Calculations on N on C's site next to Sn on C's site in C in Fd-3m (charge -1) with r²SCAN (remark: such values missed their lab check; one k-point can split like atoms by about 0.3 eV) yield an initial-state C 1s core-level binding-energy shift relative to the perfect crystal, averaged over 3 atoms 2.9 Å from the defect center of -0.90 eV, an initial-state C 1s ΔBE referenced to the defect-free host (1 atom, distance to defect center 3.0 Å, algebraic minimum over 2 nonequivalent sites at that distance) of -0.75 eV, an initial-state ΔE_B(C 1s) w.r.t. perfect crystal (one atom at r = 3.0 Å from defect center, higher-valued of 2 site types at this r) of -0.67 eV, a C 1s XPS binding energy shift from the pristine host (initial-state approximation, one atom 3.3 Å away from the defect center) of -0.62 eV and an initial-state C 1s core-level binding-energy shift relative to the perfect crystal, averaged over 2 atoms 4.2 Å from the defect center of -0.94 eV. With r²SCAN, we obtain for the (F_C + Ti_Si) complex in 4H-silicon carbide in P6_3mc, No. 186 (4H polytype, charge +1, on the C site with 4 Si at 1.88 to 1.90 Å and the Si site with 4 C at 1.88 to 1.89 Å) (remark: such values missed their lab check) a C 1s XPS binding energy shift from the pristine host (initial-state approximation, one atom 3.3 Å away from the defect center) of 0.34 eV, an initial-state ΔE_B(Si 2p) w.r.t. perfect crystal (avg. of 2 atoms at r = 3.6 Å from defect center, lower-valued of 2 site types at this r) of 0.30 eV, an initial-state ΔE_B(Si 2p) w.r.t. perfect crystal (one atom at r = 3.6 Å from defect center, higher-valued of 2 site types at this r) of 0.49 eV, an initial-state C 1s core-level binding-energy shift relative to the perfect crystal, averaged over 2 atoms 3.7 Å from the defect center of 0.68 eV and an initial-state Si 2p core-level binding-energy shift relative to the perfect crystal, averaged over 2 atoms 4.9 Å from the defect center of 0.59 eV.